Computed values

With PBEsol, we obtain for Na2TeF6 (P312) a hole mass (harmonic mean over directions) of 3.148 m_e, a shear modulus (Hill average) of 12.79 GPa, a Young's modulus (Hill average) of 33.06 GPa, an elastic constant C11 of 53.51 GPa, an elastic constant C12 of 26.38 GPa and an elastic constant C13 of 17.31 GPa.
Calculations on a neutral interstitial O atom in Ti$_{3}$RuPd$_{4}$ (P4/mmm) (relative to the pure elements, supercell of 32 atoms) with HSE06 (remark: doubtful: it includes the strain energy of another functional's geometry) yield a formation energy of -1.74 eV.
With PBEsol, we obtain for a neutral vacant Te site in In$_{2}$AlTe$_{4}$ (I$\bar{4}$2m) (periodic cell with 28 atoms) (remark: doubtful: it relaxed to a cell whose proportions differ from the given one's by over 8%) a density of states within about 0.4 eV of the Fermi level of 0.240 states/eV per atom.
With r²SCAN+rVV10, we obtain for TiCu2Ni3 (Imm2) a calculated band gap of 0.00 eV.